DFT results

| crystal | space group | method | distance to the next valence band [eV] |
|---|---|---|---|
| Cu₆SnWSe₈ | F-43m, #216 | r2SCAN | 0.00 |
| CdZnO₂ | I-42d, #122 | r2SCAN | 0.00 |
| AuInTe₂ | I-42m, #121 | r2SCAN+rVV10 | 0.00 |
| K2ZrSe3 | Cmcm | r2SCAN+rVV10 | 0.22 |
| KPbPaS₄ | Imma, #74 | r2SCAN+rVV10 | 0.02 |
| C₈H₁₁NO₇ | P-1, #2 | r2SCAN+rVV10 | 0.56 |
| CaIn₂Te₄ | I422, #97 | r2SCAN+rVV10 | 0.01 |
| K₂FeC₄O₄ | Fddd, #70 | r2SCAN | 0.00 |